| compound | space group | theory | result |
|---|---|---|---|
| Ag2Sn | C2/m | DFT (r2SCAN) | spectral width of the indefinite-permittivity range 0.00 eV; average interband ε₂ between 800 and 2500 nm 50 |
| Ce2CoRu | Pmmn | DFT (r2SCAN) | unscreened plasma frequency 3.26 eV; rms band velocity at the Fermi level 3.07 ×10⁵ m/s; bulk resistivity × electron mean free path 14.7 ×10⁻¹⁶ Ω m²; minimum plasma frequency 2.59 eV; ħω_p (max) 3.88 eV; product of resistivity and electron mean free path along the most favourable axis 10.7 ×10⁻¹⁶ Ω m² |